Simulation summary

crystal; space group; system; method; remark; result
Pt4SSe4Te3; No. 8; neutral S-on-Pt antisite defect (next to 5 Se and 1 Te), supercell of 24 atoms; rev-vdW-DF2; -; density of states within about 0.4 eV of the Fermi level 0.281 states/eV per atom
Re2Hf; No. 194; -; rSCAN; -; density of states within about 0.4 eV of the Fermi level 0.811 states/eV per atom
Zn2Ir2LaB; No. 123; substitutional Y on the La site, on 1 of 4 sublattice sites; r2SCAN+D3(BJ); -; density of states within about 0.4 eV of the Fermi level 0.261 states/eV per atom
GaCa4Sb; No. 123; -; hybrid DFT (HSE06); -; density of states within about 0.4 eV of the Fermi level 0.271 states/eV per atom
Bi2Sc2Sr2S; No. 139; neutral S vacancy, supercell of 35 atoms; DFT (r2SCAN); -; density of states within about 0.4 eV of the Fermi level 0.911 states/eV per atom
AlCu4Ni2; No. 160; substitutional Cd on the Cu site (site 2 of 4), 6.25% Cd doping; DFT-PBEsol; -; "density of states within about 0.4 eV of the Fermi level 0.728 states/eV per atom; spin polarisation near the Fermi level -6.48 %; net spin moment of the cell 0.532 μB; largest spin moment on one atom 0.144 μB"
Zn8IrMg3; No. 156; neutral Zn-on-Mg antisite defect (next to 3 Ir, 1 Mg and 12 Zn), supercell of 36 atoms; DFT (r2SCAN); -; density of states within about 0.4 eV of the Fermi level 0.250 states/eV per atom
γ-AlTi; No. 123; substitutional Ru on the Ti site, on 1 of 16 sublattice sites; DFT (r2SCAN); -; density of states within about 0.4 eV of the Fermi level 0.783 states/eV per atom
Pt12CrTi3; No. 123; neutral Pt vacancy (site 3 of 5), supercell of 32 atoms; r2SCAN+rVV10; -; "density of states within about 0.4 eV of the Fermi level 0.560 states/eV per atom; spin polarisation near the Fermi level 29.98 %; net spin moment of the cell 7.028 μB; largest spin moment on one atom 3.525 μB"
W2NbTaS8; No. 156; -; rev-vdW-DF2; -; density of states within about 0.4 eV of the Fermi level 0.348 states/eV per atom
GaAlRh2Ir2Ca4; No. 5; -; DFT-PBEsol; -; "density of states within about 0.4 eV of the Fermi level 0.474 states/eV per atom; shear modulus (Hill average) 39.92 GPa; Young's modulus (Hill average) 104.7 GPa; highest zone-centre vibration of the computed cell 362.4 cm⁻¹; energy of mixing from Ca2IrRhGa and Ca2IrRhAl in the Imm2 structure 0.015 meV/atom; Poisson's ratio (Hill average) 0.312"
Sn2Si9C; P3m1; -; MS-B86bl; -; density of states within about 0.4 eV of the Fermi level 0.151 states/eV per atom
Ba4Au5Ge3; Cm; neutral Au-on-Ge antisite (next to 2 Au and 1 Ge), 36-atom cell; hybrid DFT (HSE06); -; density of states within about 0.4 eV of the Fermi level 0.301 states/eV per atom
SnTi2; No. 194; substitutional Y on the Sn site, on 1 of 12 sublattice sites; optB86b-vdW; doubtful: the average over energy may be far from the value at the Fermi level itself, and can even change the other way; density of states within about 0.4 eV of the Fermi level 1.039 states/eV per atom
V3S4; P63/m; Br substituting for S (4-fold site), 6.25% Br; DFT-PBEsol; -; density of states within about 0.4 eV of the Fermi level 0.549 states/eV per atom
TiF; -; substitutional O on the F site in a sheet, on 1 of 18 sublattice sites; HISS; -; density of states within about 0.4 eV of the Fermi level 0.075 states/eV per atom
Pd3Pt; No. 187; substitutional Cu on the Pt site, on 1 of 9 sublattice sites; hybrid DFT (HSE06); -; density of states within about 0.4 eV of the Fermi level 1.228 states/eV per atom
AlZnAu2Mg; No. 156; neutral Zn-on-Mg antisite defect, supercell of 30 atoms; r2SCAN-L; -; density of states within about 0.4 eV of the Fermi level 0.248 states/eV per atom
SnNiZr4; No. 124; substitutional Pb on the Sn site, on 1 of 4 sublattice sites; DFT (r2SCAN); -; density of states within about 0.4 eV of the Fermi level 1.105 states/eV per atom
MnFe2Pt2Ni5; C2/m; -; WC; -; "density of states within about 0.4 eV of the Fermi level 0.882 states/eV per atom; spin polarisation near the Fermi level -41.89 %; largest spin moment on one atom 3.499 μB"
TaNb2W4Mo; Pmmm; Zr substituting for Nb, 1 in 8; HISS; -; density of states within about 0.4 eV of the Fermi level 0.500 states/eV per atom
BiZnTi6; No. 187; neutral Ti vacancy (site 1 of 2), supercell of 24 atoms; WC; -; density of states within about 0.4 eV of the Fermi level 1.271 states/eV per atom
HgSn2PbTe4; No. 47; substitutional Au on the Sn site, on 1 of 8 sublattice sites; DFT-PBEsol; -; density of states within about 0.4 eV of the Fermi level 0.341 states/eV per atom
Mo7RuN8; P3m1; F substituting for N (site 4 of 4), 1 in 16; DFT-PBEsol; -; density of states within about 0.4 eV of the Fermi level 0.467 states/eV per atom
AlZnYLa; No. 216; substitutional Zr on the La site, on 1 of 8 sublattice sites; SG4; -; density of states within about 0.4 eV of the Fermi level 0.739 states/eV per atom
AlAgMo3Nb3; No. 146; neutral Nb-on-Mo antisite defect, supercell of 32 atoms; r2SCAN+SOC; -; density of states within about 0.4 eV of the Fermi level 1.022 states/eV per atom
AlV2; No. 139; neutral vanadium-on-Al antisite defect, supercell of 27 atoms; DFT (r2SCAN); -; density of states within about 0.4 eV of the Fermi level 0.956 states/eV per atom
La10In3Sb3; P-62m; -; hybrid DFT (HSE06); -; density of states within about 0.4 eV of the Fermi level 0.841 states/eV per atom
CdSn3Te4; P4/mmm; -; DFT (r2SCAN); doubtful; density of states within about 0.4 eV of the Fermi level 0.148 states/eV per atom
HfTiV2O8; Cmmm; -; BEEF-vdW; -; "density of states within about 0.4 eV of the Fermi level 0.406 states/eV per atom; spin polarisation near the Fermi level 96.23 %; largest spin moment on one atom 1.006 μB"
IrLaSbO6; No. 149; substitutional F on the O site, on 1 of 18 sublattice sites; DFT (r2SCAN); -; "density of states within about 0.4 eV of the Fermi level 0.309 states/eV per atom; spin polarisation near the Fermi level -58.48 %; net spin moment of the cell 2 μB; largest spin moment on one atom 0.418 μB"
Rh5Ru7; No. 187; substitutional Au on the Rh site (next to 9 Rh and 3 Ru), 20% Au doping; DFT-PBEsol; -; density of states within about 0.4 eV of the Fermi level 1.004 states/eV per atom